At the HSE06 level, C on Al's site in GaAl7N8 (Cm) (an ordered alloy, on the 4b site with 4 N neighbours at a mean 1.89 Å) (remark: this method missed its lab check on levels) shows a full width at half maximum of the emission band at room temperature for hole capture at charge 0 of 0.76 eV.
At the HSE06 level, the hydrogen interstitial (H_i) in rhombohedral lithium metaniobate (R3c, no. 161) (remark: a lower state may be missing; not checked against measurements) shows a full width at half maximum of the emission band at room temperature for hole capture at charge 0 of 0.69 eV.
At the DD-RSH-CAM level, a substitutional Bi impurity at the Al site in CuAu-ordered AlGaAs2 (an ordered alloy) shows a full width at half maximum of the emission band at room temperature for hole capture at charge 0 of 0.21 eV.